| Formula | Space group | System | Method | Result |
|---|---|---|---|---|
| Li₄Ni₃Mn₅O₁₆(001) | P2/m, monoclinic | - | r2SCAN meta-GGA | surface energy per unit area 1.1 J m-2 |
| CaAg₁₀Al₂ | Fmmm, orthorhombic | - | GGA-PBEsol | lowest principal resistivity ρ_min at 300 K (phonon scattering only) 9.13 uOhm cm; ratio of the largest to the smallest principal resistivity 1.12; phonon contribution to the electrical resistivity at 77 K (Ziman formula) 1.85 uOhm cm; temperature coefficient of the phonon-limited resistivity at 300 K 0.352 % per K; Drude transport lifetime τ_tr at T = 300 K 17.3 fs; plasma frequency (PBEsol) 5.44 eV |
| HfSi₂O₆ | C2/c, monoclinic | - | r2SCAN, harmonic | r2SCAN-calculated lowest optical vibrational frequency at Γ (minus sign for imaginary modes) 95 cm-1; highest zone-centre mode frequency from r²SCAN, neglecting LO–TO splitting 1114 cm-1; lowest phonon frequency at cell-doubling wave vectors from r2SCAN (negative values denote imaginary modes) 46 cm-1; r²SCAN minimum phonon frequency (negative if imaginary, otherwise set to 0) 0 cm-1; max. phonon freq. (r2SCAN) 1195 cm-1; ⟨ω_ph⟩ (r2SCAN) 498 cm-1 |
| HfNi₁₂Zn₃ | Im3̄m, cubic | - | GGA-PBEsol | ΔH_f -0.2 eV atom⁻¹ |
| CuSe₃Br | Pmna, orthorhombic | - | AMSET without the carriers' screening of phonons (r2SCAN's bands fitted to HSE06's, with spin-orbit coupling) | POP share of the total hole scattering rate at 900 K (pure crystal) 94 %; ratio of the maximum p-type power factor along the best axis to the worst-axis power factor at the same carrier concentration (AMSET, 900 K) 8.0; (S²σ)_max for hole doping along the highest-PF axis (AMSET, T = 900 K) 11.3 μW/(cm K²); electrical conductivity σ computed with AMSET for 10¹⁹ cm⁻³ hole doping at 900 K 5 S/cm; μ_h (p = 10¹⁹ cm⁻³, 900 K, AMSET) 3 cm² V⁻¹ s⁻¹ |
| Ag₃SbO₄ | C222₁, orthorhombic | - | HSE06 hybrid DFT | computed VBM–CBM gap 1.1 eV |
| Li₅AsSe₄Br₂ | Amm2, orthorhombic | - | HSE06 hybrid DFT | computed VBM–CBM gap 2.1 eV |
| CaZn5 | P6/mmm | (21-32) surface | r2SCAN meta-GGA | vacuum work function 3.9 eV |